Computed values

r2SCAN+SOC predicts that Ta substituting for Ti in Ti2FePt (space group P4/mmm) (1 in 16) has a substitutional energy of 0.65 eV.